{"compound": "tetragonal Al₂SbBi (110) surface", "space_group": "I4̄2d", "system": "t_film = 13.3 Å", "method": "r²SCAN", "ionization energy [eV]": 4.77}
{"compound": "Ti3Zn2O", "space_group": "P4132", "system": "(001) surface, 10.1 Å film", "method": "WC", "remark": "doubtful: it includes the strain energy of another functional's geometry", "surface energy per unit area [J/m2]": 2.48}
{"compound": "rhombohedral LaAu₄AgGa₂ (112̄0) surface", "space_group": "R3̄m", "system": "t_film = 8.9 Å", "method": "r2SCAN+D4", "remark": "doubtful", "N(E) within ~0.2 eV of E_F [states/eV per atom]": 0.434}
{"compound": "K2InCl3", "space_group": "Immm", "method": "r²SCAN", "bulk modulus K [GPa]": 20}